DFT results

At the DFT (r2SCAN) level, LaIrSn₃ (100) (I4mm) (t_film = 4.8 Å) shows a calculated E_g of 0.00 eV.
According to CAM-B3LYP, InAl₄As₄Sb (Cm) has a calculated E_g of 3.88 eV.
At the r2SCAN+rVV10 level, the (11-20) surface of IrNi2Sb6 (P-31m) (13.3 Å film) shows a calculated E_g of 0.00 eV.
According to hybrid DFT (HSE06), MgSc₃Pd₂ (110) (P4/mmm) (t_film = 7.1 Å) has a calculated E_g of 0.00 eV.
According to HISS+SOC, the (001) surface of BiAlO3 (Pcca) (19.6 Å film) has a calculated E_g of 3.13 eV.
According to HISS+SOC, Cd₂Zn₂Se₃Te (11-20) (R3m) (t_film = 4.2 Å) has a calculated E_g of 3.17 eV.
According to HSEsol, the (001) surface plane of cadmium hexafluorozirconate (CdZrF₆) (Fm-3m) (t_film = 16.9 Å) has a calculated E_g of 7.70 eV.
According to hybrid DFT (HSE06), the (110) surface of AgCu2Al (P4mm) (8.7 Å film) has a calculated E_g of 0.00 eV.
At the optB86b-vdW level, NbNi₂ (110) (Cmcm) (t_film = 7.7 Å) shows a calculated E_g of 0.00 eV.
According to r2SCAN+rVV10, double perovskite La₂NiTiO₆ has a calculated E_g of 2.34 eV.
At the evGW0@PBEsol level, Cs₃Na₅Te₈ (Cm) (remark: doubtful: the cells may differ in a second way, such as a distortion that only some of them made, so their differences needn't come from the stated change) shows a calculated E_g of 1.47 eV.
At the DFT (r2SCAN) level, the (100) surface of La3PtTe2 (I4/mmm) (4.5 Å film) shows a calculated E_g of 0.00 eV.
According to HSEsol+SOC, SrNiH₆ (11-20) (R-3m) (t_film = 4.7 Å) has a calculated E_g of 3.86 eV.
At the DFT-PBEsol level, Nb₃V₃Pt₂ (10-10) (R32) (t_film = 6.1 Å) shows a calculated E_g of 0.00 eV.
According to BLYP, Ca₃TaN₃ (Cmcm) has a calculated E_g of 0.88 eV.
At the r2SCAN+SOC level, Nb₆Cu₇ (R-3m) shows a calculated E_g of 0.00 eV.